Computed values

[rev-vdW-DF2] CdCl2-type NiI2 (R-3m) (remark: not checked against measurements; open d shells are described poorly without a U): free energy of formation at 200 °C from solid nickel and I2 gas at 1 bar, with harmonic phonons = -0.123 eV atom⁻¹, free energy of formation at 300 °C from solid nickel and I2 gas at 1 bar, with harmonic phonons = -0.072 eV atom⁻¹, free energy of formation at 400 °C from solid nickel and I2 gas at 1 bar, with harmonic phonons = -0.022 eV atom⁻¹